Computed values

RPBE//r2SCAN+rVV10 gives the reaction ZrCl* + F* + HCl(g) → ZrCl2* + HF(g) at a top Zr atom (originally bonded to 6 F) on amorphous-phase ZrF4 (surface unit cell of 1.39 nm²) (remark: not checked against measurements; a state may be metastable; one site of one small amorphous model) an energy of reaction for ligand uptake of 0.65 eV.

hybrid DFT (HSE06) gives the (B(Al)–N(i)) defect complex in aluminium nitride (most stable geometry for each charge state) (remark: not checked against measurements) a lowest eigenvalue of the elastic dipole tensor in charge state 0 (positive for lattice expansion) of -6.7 eV, an intermediate eigenvalue of the elastic dipole tensor in charge state 0 (positive for lattice expansion) of -5.5 eV and a largest principal value of the elastic dipole tensor in charge state 0 (positive for lattice expansion) of 13.2 eV.

DFT (r2SCAN) gives an O atom (bonded to 3 Ga; 3.15 Å from the defect) at interstitial H (charge +1; as a hydroxyl; nearest metals Zn at 2.3 Å, Zn at 2.4 Å, Ga at 2.5 Å, Ga at 2.8 Å and In at 3.2 Å) in amorphous phase of InGaZnO4 (270 K/ps quench) (remark: not checked against measurements; a learned potential made the glass; without the cell's charged background, about 0.2 eV higher per unit of positive charge; with the core hole its sign may differ) an initial-state chemical shift of the O 1s binding energy from its mean in the defect-free film of 0.93 eV and a defect-induced initial-state shift in the O 1s binding energy of the same atom of 0.40 eV.

r2SCAN+rVV10 predicts that Cu(110) + 8.4 F/nm² (adsorbed on the bare surface) (surface unit cell of 0.72 nm²) has a ⟨q_Bader⟩ before modification, surface Cu sites taking up 1 added F of -0.01 e, a mean Bader charge of surface Cu bonded to 1 added F, after modification of 0.27 e, a ⟨d(Cu–Cu)⟩ of the intact back bonds before modification for surface Cu bonded to 1 of the added F atoms of 2.490 angstrom and a mean bond distance from surface Cu carrying 1 added F to its back-bonded Cu neighbors, intact bonds, after modification of 2.506 angstrom.

ωB97X-D3(BJ) predicts that gaseous PCl4⁻ (singlet, anion of: phosphorus tetrachloride) has a net atomic charge of phosphorus in the Hirshfeld scheme of 0.17 e, a least positive Hirshfeld partial charge among the chlorine atoms of -0.43 e and a max. Hirshfeld charge on one Cl atom of -0.16 e.

DD-PBE0 on HSE06 geometries gives the (C(Si)–Zn(Si)) defect complex in elemental silicon (charge 0, spin 1, about C3v symmetry, nucleus: Si with 4 Si at 2.35 to 2.37 Å, 3.86 Å from the atom with the most spin, mean of 6 alike) an integrated spin magnetization in the atom's Voronoi volume of 0.034 electrons.

scalar-relativistic ωB97M-V gives an isolated neutral C–Tc atom pair (lowest-lying state found, central collision (b = 0), energy in the centre-of-mass frame) (remark: not checked against measurements) a r_min at 1000 eV of 0.4014 angstrom and a r_min at 3000 eV of 0.2582 angstrom.

rev-vdW-DF2 gives AlCl2I* dissociation to AlClI* + Cl* on the NiAl(110) surface exposing both Al and Ni a breaking Al-Cl bond distance at the TS of 3.35 angstrom, an imaginary frequency of the transition state (magnitude, rigid slab) of 69 cm^-1, a net adsorbate charge at the transition state from Bader analysis of -0.30 e and a ΔE_ZPE‡ for the forward reaction of -0.01 eV.

LAK on r2SCAN geometries predicts that a Zn atom (neighbours O at 1.90, 1.93 and 1.96 Å; nearest metal Zn at 2.97 Å; 1.92 Å from the defect) with the most spin in its sphere at an O vacancy (charge +1; the missing O was bonded to 4 Zn; nearest metals Zn at 1.8 Å, Zn at 1.8 Å, Zn at 1.9 Å, Zn at 2.1 Å and Ga at 3.4 Å) in amorphous phase of In-Ga-Zn-O with 5:1:6 cation stoichiometry (remark: not checked against measurements; a learned potential made the glass; it may ionize in a larger cell; the isotropic part lacks core polarization; this form is never the stable one in HSE06) has an isotropic value of the ⁶⁷Zn hyperfine A tensor of 140 MHz, a principal ⁶⁷Zn hyperfine coupling constant of smallest magnitude of 130 MHz, an intermediate-magnitude principal component of the zinc-67 hyperfine interaction of 134 MHz and a largest-magnitude ⁶⁷Zn A-tensor principal component of 157 MHz.

PBEsol with a finer k-mesh on r2SCAN+rVV10 geometries predicts that a shorted metal-ferroelectric-metal structure of Pca2_1 Hf0.5Zr0.5O2(001) with W(110) as top and bottom electrodes (8-cation-layer monodomain film, cation-ordered, sharp interfaces, bcc W electrodes strained to the film lattice, 1/2 excess F per terminal cation at the top interface, P referenced to cubic fluorite and directed toward the top electrode) (remark: the same calculation in HSE06 missed its lab check) has an n-type Schottky barrier with polarisation pointing away from the interface of 1.47 eV, a Schottky barrier for electrons Φ_Bn (P toward the contact) of 1.69 eV, a hole barrier height for polarization directed away from the interface of 2.60 eV and a hole Schottky barrier height with polarization pointing toward the interface of 2.38 eV.

r2SCAN+rVV10 predicts that O3 adsorbate on monoclinic HfO2(001) bearing 7.6 bridging F per nm² from fluorination (undissociated, 0.95 molecules/nm²) (remark: one of several forms of this termination; the surface is metastable, as it has a lower form) has a sum of the net atomic Bader charges over the adsorbate of -0.07 e and an adsorption-induced vacuum level shift of -0.37 eV.

ωB97M-V//ωB97X-D3(BJ) predicts that gaseous AsOI2 (name: diiodooxoarsenic) (remark: not checked against measurements; probably a little low, as the bonds to iodine come out too short) has an EA_vert of 3.55 eV and a negative-ion vertical detachment energy of 4.24 eV.

r2SCAN+rVV10 on rescaled rev-vdW-DF2 geometries gives the ScSi(010) slab with one Ni atom substituted at the Si site 0.4 Å below its Sc-terminated surface (axes c < a < b) (remark: the same calculation in rev-vdW-DF2 missed its lab check on pure metals; reference state: run without spin, though it may be magnetic) a segregation energy E_seg with respect to the same type of site at a depth of 5.4 Å (negative if this site is favoured) of -0.21 eV.

hybrid DFT (HSE06) predicts that Al on In's site near the interface of amorphous HfO2 on amorphous In2O3 (3.0 Å into the amorphous In2O3 from interface 1) (remark: one site in one model; one charge is only metastable; the glass itself may hold the carrier; this method missed its lab check) has a (+2/+1) charge transition level above the a-In2O3 VBM of 2.20 eV.

r2SCAN+rVV10 gives a surface Ir atom (bonded to 9 Ir, and to O of the adsorbate; 1.2 Å below the adsorbate-free surface's top heavy atom) beside reacted H2O2 (split into 2 × OH (on Ir)) on Ir(111), with a quarter layer of O in fcc hollows (2×2) (coverage 0.98 per nm²) (remark: other products may be lower) an Ir-Ir bond length (min) of 2.66 angstrom, a longest Ir–Ir bond of 2.81 angstrom and an Ir–O(ads) bond length of 2.01 angstrom.

transition-state theory on rev-vdW-DF2//r2SCAN+rVV10 predicts that the reaction O-[C3H9Si]* + Mo(NMe2)4 → O-Mo(NMe2)3* + [C3H9Si]NMe2 (Mo(NMe2)4 = tetrakis(dimethylamido)molybdenum) at a full inhibitor layer of (dimethylamino)trimethylsilane (bound by SiMe3(NMe2) + H* → SiC3H9* + C2H7N; 2.8 per nm²) on amorphous SiO2 with 4.1 OH/nm² (at a gas pressure of 10 Pa, in a 1.45 nm² simulation cell) (remark: not checked against measurements; its electronic state is in doubt; one patch of a glass that a learned potential made; the slab has a lower form; with estimated vibrations) has a log10(net TOF / s⁻¹) at 150 °C, without competing reactions of -35.8, a log10(net TOF / s⁻¹) at 250 °C, without competing reactions of -29.9 and a log10(net TOF / s⁻¹) at 350 °C, without competing reactions of -25.9.

HSE06 (partly with r2SCAN force constants) + T-matrix and Boltzmann transport gives W(B) in zinc-blende boron monophosphide (charge state +1, 2 unpaired electrons, free-carrier scattering neglected, defect concentration 1 × 10²⁰ cm⁻³, T = 300 K, RTA) (remark: the same calculation in r2SCAN missed its lab check on dopants that give free carriers; leaves out scattering by the defect's spin or reorientation; from a small supercell, whose images affect the defect strongly) a phonon frequency at 50% thermal conductivity accumulation of 6.1 THz and a phonon MFP at 50% thermal conductivity accumulation of 77 nm.

scalar-relativistic LDA gives an isolated neutral H–As atom pair (lowest-energy state found, with respect to the isolated atoms) (remark: not checked against measurements) an E_int at R = 0.05 Å of 6443.2 eV, an E_int at R = 0.07 Å of 4043.2 eV, an E_int at R = 0.1 Å of 2376.0 eV, an E_int at R = 0.125 Å of 1662.3 eV, an E_int at R = 0.15 Å of 1215.0 eV and an E_int at R = 0.2 Å of 699.4 eV.

DFT (r2SCAN) gives platinum dialuminide [Fm-3m] (fluorite lattice, pulled along [100], free to deform laterally and in shear) (remark: not checked against measurements; approximate; only a few wavevectors were tested) an ideal strength (true stress, limited by elastic instability) of 7.39 GPa and a tensile engineering strain at first instability of 8.9 %.

ωB97M-V//ωB97X-D3(BJ) predicts that the gas-phase dissociation SiMe3(StBu)⁻ (in loosely held pieces) → SiMe2(StBu)⁻ + CH3 (remark: not checked against measurements) has a dissociation energy (T = 0 K) of 2.46 eV.

ωB97M-V with measured sublimation enthalpies and rev-vdW-DF2's formation energy of the solid gives the reaction of gaseous TiCl4 with 4 SiH4(g) to give solid TiSi2, 2 SiCl2(g) and 8 H2(g) (remark: this method missed its lab check) a ΔH(298 K) of reaction of 1.37 eV.

r2SCAN+rVV10 gives one NH3 molecule in hydrogenated amorphous silicon nitride (SiN:H) with 20% H (modelled as Si44N62H26) (at one cell's lowest site, centred 2.24 Å from the nearest atom of the undisturbed glass, closest contact N to Si 1.83 Å, at rest) (remark: the glass is a bond-switching model; bonds of the glass change; for the intact gas, which may also react with the glass) a 7th highest harmonic frequency of the guest (host atoms fixed) of 800 cm^-1, a 8th highest harmonic frequency of the guest (host atoms fixed) of 760 cm^-1, a 9th highest harmonic frequency of the guest (host atoms fixed) of 600 cm^-1, a 10th highest harmonic frequency of the guest (host atoms fixed) of 290 cm^-1, a 11th highest harmonic frequency of the guest (host atoms fixed) of 250 cm^-1 and a 12th highest harmonic frequency of the guest (host atoms fixed) of 190 cm^-1.

B3LYP-D4/C-PCM predicts that the first intermediate along the pathway for aqueous Ge–O cleavage by HF in GeO2 modeled as the Ge(OH)F2-OGe(OH)3 cluster (3 further explicit waters, etchant at 1 mol/L, associative path; at this point: adduct) has a d(Ge–O) for the bond to the leaving group of 1.786 angstrom.

scalar-relativistic Hartree-Fock gives an isolated pair of neutral Ni and I atoms (lowest electronic state found, relative to the separate atoms) (remark: not checked against measurements) an E_int at R = 2.2 Å of -0.707 eV.